triclinic CuFe2V3O12 [P-1, No. 2] / r²SCAN+U / ρ: 3.71 g/cm^3 / formation energy with respect to competing phases: 48 meV per atom